Computed values

metathesis reaction W(CH3)6 + AlH3 → WH(CH3)5 + AlH2(CH3) in the gas phase by ωB97X-D3(BJ) → W-C distance (reacting bond in the first reactant) 2.13 Å, W-C Mayer bond order (reacting bond in the first reactant) 1.09, Hirshfeld charge on the W in the first reactant 0.64 e, Al-H distance (reacting bond in the second reactant) 1.59 Å, Al-H Mayer bond order (reacting bond in the second reactant) 0.95, Hirshfeld charge on the Al in the second reactant 0.49 e